Computed values

Q: What does DFT-r2SCAN give for Ta replacing Ti at the I2 fault, (0001) plane, in Ti (P6_3/mmc)?
A: The distance from Ta to its nearest atom (on the site nearest the fault plane) is 2.896 Å, the distance from Ta to its nearest atom (far from the fault) is 2.887 Å and the relaxation volume (far from the fault) is 1.0 Å³.